Simulation summary

Calculations on an In dangling bond (backed by two As and one O) with Si in place of the In near the interface of HfO2 on In-terminated InAs(001) (0.2 Å inside InAs from interface 1, the cation-terminated top InAs (001) surface capped by HfO2) with hybrid DFT (HSE06) (remark: one site in one model; a hybrid's energy for a metal is a doubtful reference; not checked against measurements) yield a passivation reaction energy (negative if exothermic) exchanging atoms with Si and tetragonal In (Fermi level at mid-gap of InAs) of 0.02 eV.